First-principles data

Crystal & System & Functional & On-site force constant of Fe (softest direction) [eV/Å²] & On-site force constant of Fe (intermediate direction) [eV/Å²] & On-site force constant of Fe (stiffest direction) [eV/Å²] \\
\hline
4H-SiC & Fe_Si, 4H structure, defect on Si_h with net charge -1 and 5 unpaired electrons & HSE06 & 18.1 & 18.6 & 18.6 \\